Computed values

Q: What does PBEsol give for a Bi_Pd^{0} center in Bi2Pd (Pa-3) (Bi-rich case, periodic cell with 24 atoms) (remark: doubtful)?
A: The E_form is 0.94 eV.

Task: estimate the LDA result for GeBiTe3 (P21/m).
Answer: formation energy per atom -0.11 eV/atom

Q: What does r2SCAN+D3(BJ) give for a Br_S center (site 2 of 4) in Nb2MoVS8 (P-6m2) (1 in every 24 substituted)?
A: The mean density of states in a window of roughly ±0.4 eV centred on E_F is 0.397 states/eV per atom, the spin polarization near the Fermi level is -26.53 %, the net μ_spin per cell is 6.883 μB and the maximum spin magnetic moment on a single atom is 1.013 μB.

Q: What does r2SCAN-L give for CuAgZnSnS4 (P2_1) (remark: doubtful: it includes the strain energy of another functional's geometry)?
A: The energy relative to the composition-weighted average of Cu2ZnSnS4 and Ag2ZnSnS4 in their Pmc21 forms is 2.689 meV per atom.